{"compound": "3C-SiC", "system": "(C(Si)–O(C)) defect complex, 3C structure, +2 charge state, C3v site symmetry", "method": "PBEsol at r2SCAN's lattice", "interatomic distance d_C–C from the defect C, averaged over 3 adjacent C atoms [Å]": 1.517, "mean separation of the defect's oxygen atom from 3 neighbouring silicon atoms [Å]": 1.846}